Simulation summary

LiMg(NH3)2(BH4)3 [P63/m], holes by HSE06 + SOC (remark: The holes are so heavy that they may hop rather than move in bands, which the calculation assumes) -> thermoelectric power at 600 K and a carrier density of 1e+18 cm⁻³ 806 μV K⁻¹, thermoelectric power at 600 K and a carrier density of 1e+19 cm⁻³ 608 μV K⁻¹, thermoelectric power at 600 K and a carrier density of 1e+20 cm⁻³ 410 μV K⁻¹, thermoelectric power at 600 K and a carrier density of 1e+21 cm⁻³ 218 μV K⁻¹
Li8SiO6 [No. 185], electrons as charge carriers by r2SCAN + SOC -> thermoelectric power at 600 K and a carrier density of 1e+18 cm⁻³ -527 μV K⁻¹, thermoelectric power at 600 K and a carrier density of 1e+19 cm⁻³ -330 μV K⁻¹, thermoelectric power at 600 K and a carrier density of 1e+20 cm⁻³ -152 μV K⁻¹, thermoelectric power at 600 K and a carrier density of 1e+21 cm⁻³ -39 μV K⁻¹
BaS4O13 [C2/c], electrons by HSE06 + SOC -> thermoelectric power at 600 K and a carrier density of 1e+18 cm⁻³ -551 μV K⁻¹, thermoelectric power at 600 K and a carrier density of 1e+19 cm⁻³ -354 μV K⁻¹, thermoelectric power at 600 K and a carrier density of 1e+20 cm⁻³ -169 μV K⁻¹, thermoelectric power at 600 K and a carrier density of 1e+21 cm⁻³ -36 μV K⁻¹
1T-TiSe2, p-type conduction by HSE06 + SOC -> thermoelectric power at 600 K and a carrier density of 1e+18 cm⁻³ -17 μV K⁻¹, thermoelectric power at 600 K and a carrier density of 1e+19 cm⁻³ -15 μV K⁻¹, thermoelectric power at 600 K and a carrier density of 1e+20 cm⁻³ 5 μV K⁻¹, thermoelectric power at 600 K and a carrier density of 1e+21 cm⁻³ 35 μV K⁻¹
In3Cs2 [No. 139], electrons as charge carriers by HSE06 + SOC -> thermoelectric power at 600 K and a carrier density of 1e+18 cm⁻³ -160 μV K⁻¹, thermoelectric power at 600 K and a carrier density of 1e+19 cm⁻³ -186 μV K⁻¹, thermoelectric power at 600 K and a carrier density of 1e+20 cm⁻³ -97 μV K⁻¹, thermoelectric power at 600 K and a carrier density of 1e+21 cm⁻³ -46 μV K⁻¹
Ti7HfBa8O24 [No. 107], electrons as charge carriers by HSE06 + SOC -> thermoelectric power at 600 K and a carrier density of 1e+18 cm⁻³ -584 μV K⁻¹, thermoelectric power at 600 K and a carrier density of 1e+19 cm⁻³ -386 μV K⁻¹, thermoelectric power at 600 K and a carrier density of 1e+20 cm⁻³ -188 μV K⁻¹, thermoelectric power at 600 K and a carrier density of 1e+21 cm⁻³ -46 μV K⁻¹
LaAgC2O6 [No. 15], electrons as charge carriers by r2SCAN + SOC -> thermoelectric power at 600 K and a carrier density of 1e+18 cm⁻³ -563 μV K⁻¹, thermoelectric power at 600 K and a carrier density of 1e+19 cm⁻³ -366 μV K⁻¹, thermoelectric power at 600 K and a carrier density of 1e+20 cm⁻³ -179 μV K⁻¹, thermoelectric power at 600 K and a carrier density of 1e+21 cm⁻³ -45 μV K⁻¹
C14H6AgN7O3 [Cm], electrons by r2SCAN + SOC (remark: The undoped crystal's own electrons and holes change the coefficient by 10 μV/K or more up to 10¹⁸ per cm³ at 900 K, and the second set's often at heavier doping and lower temperature too. Those values hang on the gap, and on giving electrons and holes the same relaxation time. r2SCAN usually makes a gap too narrow. HSE06 gives these bands a gap of 2.79 eV) -> thermoelectric power at 600 K and a carrier density of 1e+18 cm⁻³ -763 μV K⁻¹, thermoelectric power at 600 K and a carrier density of 1e+19 cm⁻³ -564 μV K⁻¹, thermoelectric power at 600 K and a carrier density of 1e+20 cm⁻³ -366 μV K⁻¹, thermoelectric power at 600 K and a carrier density of 1e+21 cm⁻³ -165 μV K⁻¹
MgPtO3 [R3c], electrons by HSE06 + SOC -> thermoelectric power at 600 K and a carrier density of 1e+18 cm⁻³ -773 μV K⁻¹, thermoelectric power at 600 K and a carrier density of 1e+19 cm⁻³ -575 μV K⁻¹, thermoelectric power at 600 K and a carrier density of 1e+20 cm⁻³ -378 μV K⁻¹, thermoelectric power at 600 K and a carrier density of 1e+21 cm⁻³ -188 μV K⁻¹
TaAgTeO6 [No. 163], p-type conduction by r2SCAN + SOC (remark: The undoped crystal's own electrons and holes change the coefficient by 10 μV/K or more up to 10¹⁹ per cm³ at 900 K, and the second set's often at heavier doping and lower temperature too. Those values, of which some even have their sign reversed, hang on the gap, and on giving electrons and holes the same relaxation time. r2SCAN usually makes a gap too narrow. HSE06 gives these bands a gap of 2.26 eV) -> thermoelectric power at 600 K and a carrier density of 1e+18 cm⁻³ 781 μV K⁻¹, thermoelectric power at 600 K and a carrier density of 1e+19 cm⁻³ 584 μV K⁻¹, thermoelectric power at 600 K and a carrier density of 1e+20 cm⁻³ 386 μV K⁻¹, thermoelectric power at 600 K and a carrier density of 1e+21 cm⁻³ 194 μV K⁻¹
GaCd2AgTe4 [No. 121], electrons as charge carriers by HSE06 + SOC -> thermoelectric power at 600 K and a carrier density of 1e+18 cm⁻³ -294 μV K⁻¹, thermoelectric power at 600 K and a carrier density of 1e+19 cm⁻³ -126 μV K⁻¹, thermoelectric power at 600 K and a carrier density of 1e+20 cm⁻³ -51 μV K⁻¹
elpasolite-type N2H8NaGaF6, p-type conduction by r2SCAN + SOC (remark: The holes are so heavy that they may hop rather than move in bands, which the calculation assumes) -> thermoelectric power at 600 K and a carrier density of 1e+18 cm⁻³ 892 μV K⁻¹, thermoelectric power at 600 K and a carrier density of 1e+19 cm⁻³ 694 μV K⁻¹, thermoelectric power at 600 K and a carrier density of 1e+20 cm⁻³ 495 μV K⁻¹, thermoelectric power at 600 K and a carrier density of 1e+21 cm⁻³ 296 μV K⁻¹
TaLi5O5 [No. 12], p-type conduction by r2SCAN + SOC -> thermoelectric power at 600 K and a carrier density of 1e+18 cm⁻³ 820 μV K⁻¹, thermoelectric power at 600 K and a carrier density of 1e+19 cm⁻³ 622 μV K⁻¹, thermoelectric power at 600 K and a carrier density of 1e+20 cm⁻³ 424 μV K⁻¹, thermoelectric power at 600 K and a carrier density of 1e+21 cm⁻³ 230 μV K⁻¹
MgLa2BaO5 [No. 71], electrons as charge carriers by HSE06 + SOC -> thermoelectric power at 600 K and a carrier density of 1e+18 cm⁻³ -595 μV K⁻¹, thermoelectric power at 600 K and a carrier density of 1e+19 cm⁻³ -398 μV K⁻¹, thermoelectric power at 600 K and a carrier density of 1e+20 cm⁻³ -212 μV K⁻¹, thermoelectric power at 600 K and a carrier density of 1e+21 cm⁻³ -76 μV K⁻¹
ScAgBaSe2S [No. 63], p-type conduction by r2SCAN + SOC -> thermoelectric power at 600 K and a carrier density of 1e+18 cm⁻³ 554 μV K⁻¹, thermoelectric power at 600 K and a carrier density of 1e+19 cm⁻³ 359 μV K⁻¹, thermoelectric power at 600 K and a carrier density of 1e+20 cm⁻³ 186 μV K⁻¹, thermoelectric power at 600 K and a carrier density of 1e+21 cm⁻³ 80 μV K⁻¹
HfCa2O4 [No. 55], p-type conduction by r2SCAN + SOC -> thermoelectric power at 600 K and a carrier density of 1e+18 cm⁻³ 763 μV K⁻¹, thermoelectric power at 600 K and a carrier density of 1e+19 cm⁻³ 565 μV K⁻¹, thermoelectric power at 600 K and a carrier density of 1e+20 cm⁻³ 368 μV K⁻¹, thermoelectric power at 600 K and a carrier density of 1e+21 cm⁻³ 179 μV K⁻¹
La2SiO7C [No. 2], electrons as charge carriers by r2SCAN + SOC (remark: The electrons are so heavy that they may hop rather than move in bands, which the calculation assumes) -> thermoelectric power at 600 K and a carrier density of 1e+18 cm⁻³ -804 μV K⁻¹, thermoelectric power at 600 K and a carrier density of 1e+19 cm⁻³ -605 μV K⁻¹, thermoelectric power at 600 K and a carrier density of 1e+20 cm⁻³ -407 μV K⁻¹, thermoelectric power at 600 K and a carrier density of 1e+21 cm⁻³ -209 μV K⁻¹
BaGeS2 [No. 14], p-type conduction by HSE06 + SOC -> thermoelectric power at 600 K and a carrier density of 1e+18 cm⁻³ 627 μV K⁻¹, thermoelectric power at 600 K and a carrier density of 1e+19 cm⁻³ 429 μV K⁻¹, thermoelectric power at 600 K and a carrier density of 1e+20 cm⁻³ 236 μV K⁻¹, thermoelectric power at 600 K and a carrier density of 1e+21 cm⁻³ 81 μV K⁻¹
Sr4CaS5 [I4/mmm], holes by r2SCAN + SOC -> thermoelectric power at 600 K and a carrier density of 1e+18 cm⁻³ 655 μV K⁻¹, thermoelectric power at 600 K and a carrier density of 1e+19 cm⁻³ 457 μV K⁻¹, thermoelectric power at 600 K and a carrier density of 1e+20 cm⁻³ 266 μV K⁻¹, thermoelectric power at 600 K and a carrier density of 1e+21 cm⁻³ 113 μV K⁻¹
cubic MoLiCsO4, p-type conduction by r2SCAN + SOC -> thermoelectric power at 600 K and a carrier density of 1e+18 cm⁻³ 865 μV K⁻¹, thermoelectric power at 600 K and a carrier density of 1e+19 cm⁻³ 667 μV K⁻¹, thermoelectric power at 600 K and a carrier density of 1e+20 cm⁻³ 468 μV K⁻¹, thermoelectric power at 600 K and a carrier density of 1e+21 cm⁻³ 269 μV K⁻¹
SnCaSr2Se4 [No. 10], p-type conduction by r2SCAN + SOC -> thermoelectric power at 600 K and a carrier density of 1e+18 cm⁻³ 625 μV K⁻¹, thermoelectric power at 600 K and a carrier density of 1e+19 cm⁻³ 429 μV K⁻¹, thermoelectric power at 600 K and a carrier density of 1e+20 cm⁻³ 249 μV K⁻¹, thermoelectric power at 600 K and a carrier density of 1e+21 cm⁻³ 117 μV K⁻¹
RhSi3P3 [No. 4], electrons as charge carriers by HSE06 + SOC -> thermoelectric power at 600 K and a carrier density of 1e+18 cm⁻³ -662 μV K⁻¹, thermoelectric power at 600 K and a carrier density of 1e+19 cm⁻³ -464 μV K⁻¹, thermoelectric power at 600 K and a carrier density of 1e+20 cm⁻³ -271 μV K⁻¹, thermoelectric power at 600 K and a carrier density of 1e+21 cm⁻³ -102 μV K⁻¹
Cd2Ge2As3P [No. 5], electrons as charge carriers by HSE06 + SOC -> thermoelectric power at 600 K and a carrier density of 1e+18 cm⁻³ -238 μV K⁻¹, thermoelectric power at 600 K and a carrier density of 1e+19 cm⁻³ -91 μV K⁻¹
Ag2Mg2TeO6 [C2/m], holes by HSE06 + SOC -> thermoelectric power at 600 K and a carrier density of 1e+18 cm⁻³ 674 μV K⁻¹, thermoelectric power at 600 K and a carrier density of 1e+19 cm⁻³ 475 μV K⁻¹, thermoelectric power at 600 K and a carrier density of 1e+20 cm⁻³ 280 μV K⁻¹, thermoelectric power at 600 K and a carrier density of 1e+21 cm⁻³ 107 μV K⁻¹
In2GeSe4 [C2/m], holes by r2SCAN + SOC (remark: The undoped crystal's own electrons and holes change the coefficient by 10 μV/K or more up to 10¹⁹ per cm³ at 600 K and up to 10²⁰ at 900 K, and the second set's often at heavier doping and lower temperature too. Those values, of which some even have their sign reversed, hang on the gap, and on giving electrons and holes the same relaxation time. r2SCAN usually makes a gap too narrow. HSE06 gives these bands a gap of 0.56 eV) -> thermoelectric power at 600 K and a carrier density of 1e+18 cm⁻³ 5 μV K⁻¹, thermoelectric power at 600 K and a carrier density of 1e+19 cm⁻³ 280 μV K⁻¹, thermoelectric power at 600 K and a carrier density of 1e+20 cm⁻³ 214 μV K⁻¹, thermoelectric power at 600 K and a carrier density of 1e+21 cm⁻³ 80 μV K⁻¹
CaCuAsO4 [Imma], electrons by r2SCAN + SOC -> thermoelectric power at 600 K and a carrier density of 1e+18 cm⁻³ -554 μV K⁻¹, thermoelectric power at 600 K and a carrier density of 1e+19 cm⁻³ -357 μV K⁻¹, thermoelectric power at 600 K and a carrier density of 1e+20 cm⁻³ -170 μV K⁻¹, thermoelectric power at 600 K and a carrier density of 1e+21 cm⁻³ -48 μV K⁻¹
arsenopyrite-type IrN2, p-type conduction by r2SCAN + SOC (remark: The undoped crystal's own electrons and holes change the coefficient by 10 μV/K or more up to 10¹⁹ per cm³ at 600 K and up to 10²⁰ at 900 K, and the second set's often at heavier doping and lower temperature too. Those values hang on the gap, and on giving electrons and holes the same relaxation time. r2SCAN usually makes a gap too narrow. HSE06 gives these bands a gap of 1.10 eV) -> thermoelectric power at 600 K and a carrier density of 1e+18 cm⁻³ 323 μV K⁻¹, thermoelectric power at 600 K and a carrier density of 1e+19 cm⁻³ 421 μV K⁻¹, thermoelectric power at 600 K and a carrier density of 1e+20 cm⁻³ 268 μV K⁻¹, thermoelectric power at 600 K and a carrier density of 1e+21 cm⁻³ 117 μV K⁻¹
TiSi2O6 [No. 15], p-type conduction by r2SCAN + SOC -> thermoelectric power at 600 K and a carrier density of 1e+18 cm⁻³ 750 μV K⁻¹, thermoelectric power at 600 K and a carrier density of 1e+19 cm⁻³ 552 μV K⁻¹, thermoelectric power at 600 K and a carrier density of 1e+20 cm⁻³ 354 μV K⁻¹, thermoelectric power at 600 K and a carrier density of 1e+21 cm⁻³ 161 μV K⁻¹
C12H12CdCl2N2O2 [No. 2], p-type conduction by r2SCAN + SOC -> thermoelectric power at 600 K and a carrier density of 1e+18 cm⁻³ 742 μV K⁻¹, thermoelectric power at 600 K and a carrier density of 1e+19 cm⁻³ 543 μV K⁻¹, thermoelectric power at 600 K and a carrier density of 1e+20 cm⁻³ 345 μV K⁻¹, thermoelectric power at 600 K and a carrier density of 1e+21 cm⁻³ 147 μV K⁻¹
Ga2In6PdO8 [No. 225], p-type conduction by HSE06 + SOC (remark: The holes are so heavy that they may hop rather than move in bands, which the calculation assumes) -> thermoelectric power at 600 K and a carrier density of 1e+18 cm⁻³ 882 μV K⁻¹, thermoelectric power at 600 K and a carrier density of 1e+19 cm⁻³ 684 μV K⁻¹, thermoelectric power at 600 K and a carrier density of 1e+20 cm⁻³ 485 μV K⁻¹, thermoelectric power at 600 K and a carrier density of 1e+21 cm⁻³ 284 μV K⁻¹
Rb6Si2O7 [No. 14], electrons as charge carriers by r2SCAN + SOC -> thermoelectric power at 600 K and a carrier density of 1e+18 cm⁻³ -477 μV K⁻¹, thermoelectric power at 600 K and a carrier density of 1e+19 cm⁻³ -282 μV K⁻¹, thermoelectric power at 600 K and a carrier density of 1e+20 cm⁻³ -112 μV K⁻¹
AgTeO3 [No. 11], electrons as charge carriers by r2SCAN + SOC -> thermoelectric power at 600 K and a carrier density of 1e+18 cm⁻³ -656 μV K⁻¹, thermoelectric power at 600 K and a carrier density of 1e+19 cm⁻³ -458 μV K⁻¹, thermoelectric power at 600 K and a carrier density of 1e+20 cm⁻³ -261 μV K⁻¹, thermoelectric power at 600 K and a carrier density of 1e+21 cm⁻³ -82 μV K⁻¹